DFT results

[ωB97M-V//ωB97X-D3(BJ)] Cl atom elimination from Nb(SiH3)Cl4 upon gas-phase electron capture to leave the Nb(SiH3)Cl3⁻ anion (remark: not checked against measurements): thermodynamic threshold (T = 0 K) = 0.57 eV
[r2SCAN-D4//ωB97X-D3(BJ)] O atom elimination from ZrOBr upon gas-phase electron capture to leave the ZrBr⁻ anion (remark: not checked against measurements): thermodynamic threshold (T = 0 K) = 6.89 eV
[CCSD(T)//ωB97X-D3(BJ)] the gas-phase dissociative ionization e⁻ + Si(O)H(OH) → Si(O)H⁺ (rearranged) + OH + 2 e⁻ (remark: not checked against measurements): thermodynamic threshold (T = 0 K) = 11.71 eV
[ωB97M-V//ωB97X-D3(BJ)] gas-phase dissociative electron attachment e⁻ + Ge(OMe)3 → Ge(OMe)2 + OCH3⁻ (remark: not checked against measurements): thermodynamic threshold (T = 0 K) = -0.08 eV